Calculations on RbLi2YCl6 in R-3 with r²SCAN+rVV10 yield an energy offset between the first and second valence bands of 0.00 eV. Calculations on Rb3K2NpS6 in C2/m with r²SCAN+rVV10 yield an energy offset between the first and second valence bands of 0.00 eV. Calculations on C16H17NO4SZn in P21 with r²SCAN+rVV10 yield an energy offset between the first and second valence bands of 0.00 eV. With r²SCAN+rVV10, we obtain for Li3Y2ScTe6 in C2/m an energy offset between the first and second valence bands of 0.00 eV. With r2SCAN, we obtain for Ca3Ga3NbSi2O14 in P321 an energy offset between the first and second valence bands of 0.00 eV. With r2SCAN, we obtain for Li2PbTeO6 in Pnn2 an energy offset between the first and second valence bands of 0.02 eV. Calculations on C8H16N4O5 in P21 with r²SCAN+rVV10 yield an energy offset between the first and second valence bands of 0.17 eV. Calculations on Cs5P5Se12 in P-4 with r²SCAN+rVV10 yield an energy offset between the first and second valence bands of 0.13 eV.